Computed values

amorphous HfO2 with 6.7 OH per nm², reaction [C6H6N]* + ZnEt2 → Et* + [C6H6N]ZnEt (ZnEt2 = diethylzinc) at a full inhibitor layer of aniline (bound by aniline + OH* → C6H6N* + H2O; 4.2 per nm²), less one molecule per cell,, 1.19 nm² cell, gas at 10 Pa by transition-state theory on optB88-vdW//r²SCAN+rVV10 (remark: not checked against measurements; no saddle was found; one patch of a glass that a learned potential made; the products lie above the transition state; with estimated vibrations) → log10 of the net rate per site in s⁻¹ at 150 °C, for this reaction in the absence of competing ones -11.2, log10 of the net rate per site in s⁻¹ at 250 °C, for this reaction in the absence of competing ones -8.3, log10 of the net rate per site in s⁻¹ at 350 °C, for this reaction in the absence of competing ones -6.3
bare TiN(100), reaction [C2H5O]* + Ru(chd)(CO)3 → [C2H5O]Ru(chd)(CO)2* + CO (Ru(chd)(CO)3 = tricarbonyl(1,3-cyclohexadiene)ruthenium) at a full inhibitor layer of ethanol (bound by EtOH → C2H5O* + ½ H2; 6.7 per nm²), 1.78 nm² cell, gas at 10 Pa by transition-state theory on rev-vdW-DF2//r²SCAN+rVV10 (remark: not checked against measurements; from a constrained structure, not a true saddle; its electronic state is in doubt; the final products' energy is unknown; with estimated vibrations) → log10 of the net rate per site in s⁻¹ at 150 °C, for this reaction in the absence of competing ones -67.5, log10 of the net rate per site in s⁻¹ at 250 °C, for this reaction in the absence of competing ones -54.9, log10 of the net rate per site in s⁻¹ at 350 °C, for this reaction in the absence of competing ones -46.4
bare W(110) surface, reaction [C4H9S]* + AlCl3 → Cl* + [C4H9S]AlCl2* at a full inhibitor layer of butanethiol (bound by BuSH → C4H9S* + ½ H2; 6.1 per nm²), less one molecule per cell,, 1.48 nm² periodic slab, gas held at 10 Pa by transition-state theory on optB88-vdW//r²SCAN+rVV10 (remark: not checked against measurements; from a constrained structure, not a true saddle; other bonds change too; the reference layer relaxed to a lower form; the top may be a constrained point on the way into the layer; with estimated vibrations) → log10 of the net rate per site in s⁻¹ at 150 °C, for this reaction in the absence of competing ones -0.3, log10 of the net rate per site in s⁻¹ at 250 °C, for this reaction in the absence of competing ones -0.6, log10 of the net rate per site in s⁻¹ at 350 °C, for this reaction in the absence of competing ones -2.4
bare Ru(0001), reaction Hf(NMe2)4 → Hf(NMe2)3* + NMe2* (Hf(NMe2)4 = tetrakis(dimethylamido)hafnium) at a full inhibitor layer of butylsilane (bound by SiH3(nBu) → SiC4H10* + H2; 6.3 per nm²), less one molecule per cell,, 1.57 nm² cell, gas at 10 Pa by transition-state theory on r²SCAN+rVV10 (remark: not checked against measurements; a surface atom is drawn up, over an unknown barrier; from a constrained structure, not a true saddle; the final products' energy is unknown; the reference layer relaxed to a lower form; with estimated vibrations) → log10 of the net rate per site in s⁻¹ at 150 °C, for this reaction in the absence of competing ones -76.0, log10 of the net rate per site in s⁻¹ at 250 °C, for this reaction in the absence of competing ones -62.8, log10 of the net rate per site in s⁻¹ at 350 °C, for this reaction in the absence of competing ones -53.8